Simulation summary

We ran TPSS on NbTiO4 (I-4m2) and found that its density of states within about 0.2 eV of the Fermi level is 0.522 states/eV per atom, its spin polarisation near the Fermi level is 73.61 % and its largest spin moment on one atom is 0.472 μB.